HgPO2I [P21/m] by DFT-LDA => average electron effective mass 0.83 mₑ
tetragonal AgHgLiS4Si [#82] by r2SCAN meta-GGA => mean atomic volume 21.5 Å³/atom
triclinic CdHg5S2Se4 [#1], +1% (001) biaxial strain, out-of-plane dimension fixed by PET-MAD-S 1.6 (machine-learned potential) => lowest Γ-point phonon frequency excluding acoustic modes (imaginary reported as negative) 20.53 cm^-1
V3Mo3Au2 [R32] by r2SCAN meta-GGA => lowest Γ-point phonon frequency excluding acoustic modes (imaginary reported as negative) 85.32 cm^-1
PbTi4O9 [C2] by DD-PBE0 => computed min. direct gap 4.689 eV
cubic CoGaRuTi [#216] by HSEsol => lowest Γ-point phonon frequency excluding acoustic modes (imaginary reported as negative) 238.6 cm^-1
NaAg2InCl6 [R3], -4.5% biaxial strain in the (0001) plane by GGA-PBEsol => computed band-gap energy 1.45 eV
rhombohedral AlGaN5Sb3 [#160] by WC (remark: doubtful: it includes the strain energy of another functional's geometry) => formation energy -0.01 eV/atom
hexagonal Ca2CuInP2 [#187] by PET-MAD-S 1.6 (machine-learned potential) => mean atomic volume 21.6 Å³/atom
hexagonal In2MnZr6 [#189] by SevenNet-l3i5 (machine-learned potential) => lowest Γ-point phonon frequency excluding acoustic modes (imaginary reported as negative) 31.78 cm^-1
H5NI2 [Imm2] by DFT-LDA => formation energy -0.61 eV/atom
K2InH5 [P4/mmm] by DFT-LDA => lowest Γ-point phonon frequency excluding acoustic modes (imaginary reported as negative) 70.80 cm^-1